Calculated properties

With DFT-HSE06, we obtain for a neutral Sc vacancy (11-fold site) in Sc4RhNi2 (R-3m) (28-atom cell, from the pure elements) (remark: doubtful: it includes the strain energy of another functional's geometry) a formation energy E$_{f}$ of 1.91 eV.
With DFT-HSE06, we obtain for CoNi$_{2}$Cu$_{2}$Al$_{5}$ (P4mm) (remark: doubtful: it includes the strain energy of another functional's geometry) a formation energy of -0.49 eV atom⁻¹.
With PET-OMat-S (machine-learned potential), we obtain for barium replacing strontium (Ba$_{Sr}$) in SrSnO$_{3}$ (Imma) (1 in 6) a substitutional energy of 0.32 eV.
Calculations on tin replacing indium (Sn$_{In}$) (6-fold site) in In$_{3}$S$_{4}$ (I4$_{1}$/amd) (1 in 12) with DFT-HSE06 (remark: doubtful: this method may have relaxed the cell to another structure than the given one) yield a density of electronic states g(E) within roughly 0.4 eV on either side of the Fermi level of 0.136 states/eV per atom.
Calculations on Ta$_{3}$Nb$_{2}$N$_{5}$ (P$\bar{6}$m2) with PET-MAD-S 1.6 (machine-learned potential) yield a bulk modulus B of 275 GPa.
In the lab, Fe3Ga (Fm-3m) shows an ordered moment of 1.5 μB (for Fe, 298 K, site A). Calculations on L12 Fe$_{3}$Ga with HSE12 yield a largest local spin magnetic moment μ$_{spin}$ of 3.120 Bohr magnetons.
With rMGGAC, we obtain for a neutral vacant yttrium site (Va$_{Y}$) in Y$_{3}$GaN (Pm$\bar{3}$m) (40-atom cell) a density of electronic states g(E) within roughly 0.4 eV on either side of the Fermi level of 0.346 states/eV per atom.
With WC, we obtain for the (110) surface of FePd2Zn (P4/mmm) (5.9 Å film) a vacuum work function of 4.44 eV.